DFT results

r2SCAN with HSE06's shift predicts that amorphous zirconium hafnium aluminum oxide (Hf/(Zr+Hf+Al) = 0.32, Al/(Zr+Hf+Al) = 0.11) (remark: a learned potential made the glass) has a calculated Tauc optical gap of 5.29 eV and an optical constant n at 633 nm of 2.112. DFT-r2SCAN predicts that amorphous Te-Ge-As (34 at.% Ge and 26 at.% As, balance Te) (remark: a learned potential made the glass) has a total dielectric constant (electronic + ionic) of 23.8. r2SCAN+rVV10 gives amorphous Si57La37Y6 oxynitride with 38% N (remark: a learned potential made the glass) a mass density (ρ) of 4.596 g/cc, an E-modulus of 105 GPa, a mean cationic coordination number ⟨CN⟩ of 5.24, a mean nearest-neighbour bond distance of 2.164 Å and a formation energy relative to the pure elements of -2.60 eV atom⁻¹. r2SCAN with HSE06's shift gives amorphous silicon lithium germanium oxide (Li/(Si+Li+Ge) = 0.34, Ge/(Si+Li+Ge) = 0.15) (remark: a learned potential made the glass) a calculated Tauc optical gap of 5.56 eV and an optical constant n at 633 nm of 1.568. r2SCAN+rVV10 predicts that amorphous Hf78Ta22 oxide (remark: a learned potential made the glass) has a mass density (ρ) of 9.017 g/cc, an E-modulus of 132 GPa, a mean cationic coordination number ⟨CN⟩ of 6.34, a mean nearest-neighbour bond distance of 2.083 Å and a formation energy relative to the pure elements of -3.55 eV atom⁻¹. DFT-HSE06 gives amorphous S-As-Ge-Si-Se (27 at.% As, 18 at.% Ge, 13 at.% Si and 4.6 at.% Se, balance S) (remark: a learned potential made the glass) a calculated electronic gap not counting tail states of 2.35 eV. DFT-r2SCAN gives amorphous SiZrON (33.6 at.% Si, 5.5 at.% Zr, 26.8 at.% O and 34.1 at.% N) (remark: a learned potential made the glass) a total dielectric constant (electronic + ionic) of 8.19. DFT-r2SCAN gives amorphous SiLaAlON (23.7 at.% Si, 9 at.% La, 6.2 at.% Al, 42.8 at.% O and 18.3 at.% N) (remark: a learned potential made the glass) an energy of formation (E$_{form}$) of -2.535 eV atom⁻¹. r2SCAN+rVV10 gives amorphous Sb-Te-Ge (35 at.% Te and 17 at.% Ge, balance Sb) (remark: a learned potential made the glass) a mass density (ρ) of 5.926 g/cc, an E-modulus of 27.4 GPa, a mean coordination number ⟨r⟩ of 2.93, a mean nearest-neighbour bond distance of 2.821 Å and a formation energy relative to the pure elements of 0.0791 eV atom⁻¹. r2SCAN with HSE06's shift gives amorphous B62Al23Zr15 oxide (remark: a learned potential made the glass) a calculated Tauc optical gap of 5.73 eV and an optical constant n at 633 nm of 1.671. r2SCAN+rVV10 predicts that amorphous C:H (23 at.% H, 2.461 g/cc) (remark: a learned potential made the glass) has an E-modulus of 338 GPa, a mean coordination number ⟨r⟩ of 3.41, a mean nearest-neighbour bond distance of 1.482 Å, a formation energy relative to the pure elements of 0.388 eV atom⁻¹ and a p of 12 GPa. r2SCAN+rVV10 gives amorphous Si68Ca16P16 oxide (remark: a learned potential made the glass) a mass density (ρ) of 2.359 g/cc, an E-modulus of 56.3 GPa, a mean cationic coordination number ⟨CN⟩ of 4.30, a mean nearest-neighbour bond distance of 1.766 Å and a formation energy relative to the pure elements of -2.92 eV atom⁻¹. r2SCAN+rVV10 predicts that amorphous Se-Ge-In (15 at.% Ge and 7 at.% In, balance Se) (remark: a learned potential made the glass) has a mass density (ρ) of 4.447 g/cc, an E-modulus of 15.5 GPa, a mean coordination number ⟨r⟩ of 2.56, a mean nearest-neighbour bond distance of 2.442 Å and a formation energy relative to the pure elements of -0.155 eV atom⁻¹. DFT-r2SCAN predicts that amorphous AlSiON (20.9 at.% Al, 17.1 at.% Si, 55.2 at.% O and 6.8 at.% N) (remark: a learned potential made the glass) has a calculated electronic gap counting tail states of 4.00 eV. r2SCAN+rVV10 predicts that amorphous HfZrON (20.8 at.% Hf, 17.7 at.% Zr, 30.8 at.% O and 30.8 at.% N) (remark: a learned potential made the glass) has a mass density (ρ) of 8.063 g/cc, an E-modulus of 163 GPa, a mean cationic coordination number ⟨CN⟩ of 6.03, a mean nearest-neighbour bond distance of 2.157 Å and a formation energy relative to the pure elements of -2.66 eV atom⁻¹. r2SCAN+rVV10 predicts that amorphous silicon magnesium aluminum oxide (Mg/(Si+Mg+Al) = 0.34, Al/(Si+Mg+Al) = 0.28) (remark: a learned potential made the glass) has a mass density (ρ) of 2.783 g/cc, an E-modulus of 101 GPa, a mean cationic coordination number ⟨CN⟩ of 4.41, a mean nearest-neighbour bond distance of 1.826 Å and a formation energy relative to the pure elements of -3.05 eV atom⁻¹.